{"compound": "hexagonal InCuY", "space_group": "No. 189", "method": "AM05", "density of electronic states g(E) within roughly 0.4 eV on either side of the Fermi level [states/eV per atom]": 0.537}
{"compound": "orthorhombic SnCa2O4", "space_group": "No. 55", "system": "lead replacing calcium, 1 out of 8", "method": "r2SCAN", "calculated largest eigenvalue gap in the neighborhood of the Fermi level [eV]": 2.600, "calculated HOMO-LUMO gap [eV]": 2.600, "measured": "undoped SnCa2O4 (Pbam): band gap = 5.05 eV"}